DFT results

With r2SCAN, we obtain for the (110) surface of CaLaAlSiO6 (space group F-43m) an E_surf of 1.52 J/m².
With r2SCAN, we obtain for the (100) surface of Ca24PtSn3O32 (space group Pm-3m) an E_surf of 0.80 J/m².
With r²SCAN+rVV10, we obtain for the (1 0 0) SnTe5 surface (space group P2/m) an E_surf of 0.34 J/m².
Calculations on the (1 0 0) InAlAs2 surface (space group P-4m2) with r2SCAN yield an E_surf of 0.69 J/m².
With r2SCAN, we obtain for the (1 0 0) Sc2ZrS4 surface (space group I4/mmm) an E_surf of 0.58 J/m².
Calculations on the (20-3) surface of Te4S5 (space group C2) with r²SCAN+rVV10 yield an E_surf of 0.28 J/m².
With r2SCAN, we obtain for the (0001) potassium bismuthate surface (space group R-3) an E_surf of 0.26 J/m².
Calculations on the (1 1 0) PbZn8Be8Ge15N32 surface (space group P-4) with r2SCAN yield an E_surf of 1.99 J/m².
Calculations on the (0001) surface of Sc2InN (space group P63/mmc) with r2SCAN yield an E_surf of 1.61 J/m².
With r²SCAN+U, we obtain for the (2 2 1) rhodium vanadate surface (space group Cmcm) an E_surf of 1.35 J/m².
With r2SCAN, we obtain for the (30-32) Sm6Os5Be7 surface (space group P63/mcm) an E_surf of 1.34 J/m².
Calculations on the (001) surface of CaLa2Co2ThO8 (space group P4/mmm) with r2SCAN yield an E_surf of 0.84 J/m².
Calculations on the (131) surface of GaTh2Hf3N3 (space group Cmcm) with r2SCAN yield an E_surf of 1.62 J/m².
With r²SCAN+rVV10, we obtain for the (0 0 1) LaBi3S8 surface (space group Cm) (remark: may be polar) an E_surf of 0.41 J/m².
Calculations on the (1 1 0) LaAl2N3 surface (space group Cmc21) with r2SCAN yield an E_surf of 1.43 J/m².
Calculations on the (11-20) Ir3CuGa6 surface (space group P3m1) with r2SCAN yield an E_surf of 1.29 J/m².
Calculations on the (110) surface of LiCuI2 (space group I-42d) with r²SCAN+rVV10 yield an E_surf of 0.24 J/m².
With r2SCAN, we obtain for the (1 1 -1) Ca2Eu(BO3)2 surface (space group C2/c) an E_surf of 0.80 J/m².
Calculations on the (1 5 0) YPd surface (space group Cmcm) with r2SCAN yield an E_surf of 1.26 J/m².
With r2SCAN, we obtain for the (11-21) surface of LaPtP (space group P-6m2) an E_surf of 1.25 J/m².
Calculations on the (2-1-12) LaTiTaO6 surface (space group P312) with r2SCAN yield an E_surf of 1.08 J/m².
With r2SCAN, we obtain for the (131) surface of BaTm2O4 (space group Cmcm) an E_surf of 1.00 J/m².
Calculations on the (20-23) BaAuGe surface (space group P63/mmc) with r2SCAN yield an E_surf of 0.69 J/m².
Calculations on the (201) surface of V2O5 (space group Pnma) with r2SCAN yield an E_surf of 0.33 J/m².
Calculations on the (1 1 1) Zr6AlGe surface (space group Fm-3m) with r2SCAN yield an E_surf of 1.66 J/m².
With r2SCAN, we obtain for the (1 0 2) BaLa4Si3 surface (space group I4/mcm) an E_surf of 0.81 J/m².
Calculations on the (0 1 0) Y3Ni4 surface (space group Cmcm) with r2SCAN yield an E_surf of 1.26 J/m².
Calculations on the (1 1 -2) Pd5Ge2 surface (space group C2/c) with r2SCAN yield an E_surf of 1.19 J/m².
Calculations on the (3 1 1) W3Os2SiC surface (space group Fd-3m) with PBEsol yield an E_surf of 3.03 J/m².
With r2SCAN, we obtain for the (103) surface of La2CoO4 (space group I4/mmm) (remark: may be polar) an E_surf of 1.04 J/m².
Calculations on the (0001) hexagonal Laves phase HfAl2 surface with r2SCAN yield an E_surf of 1.72 J/m².
Calculations on the (01-18) PrSmAl2O6 surface (space group R32) with r2SCAN yield an E_surf of 1.71 J/m².